| formula | case | theory | distance between the Cu-Cu neighbours that the load stretches most (at 0% strain) [Å] | radius of the largest void, to the nearest nucleus (at 0% strain) [Å] |
|---|---|---|---|---|
| Σ = 5 (310) symmetric tilt boundary about [001] in fcc copper decorated with substitutional germanium | boundary decorated with one Ge atom per 0.20 nm², elongated along its normal at 0 K with the cross-section held fixed, bicrystal cell of 40 sites, smallest width 3.6 Å, interboundary distance 12 Å, strain computed from the undecorated bicrystal's length | r²SCAN | 2.92 | 2.0 |